With AM05, we obtain for a neutral Zn-on-Te antisite (site 3 of 3) in MgZn3SeTe3 (R3m) (32-atom cell, from the pure elements) (remark: doubtful: it includes the strain energy of another functional's geometry) a ΔEf of 3.87 eV.